Calculations on cubic Ca<sub>2</sub>Br<sub>3</sub>F (Pn-3m) with PET-MAD-S 1.6 (machine-learned potential) (remark: doubtful: the cell and its end members may not have kept one structure) yield an E<sub>mix</sub> (ref. CaF<sub>2</sub> and CaBr<sub>2</sub>, both Fm-3m) of 231.8 meV atom⁻¹.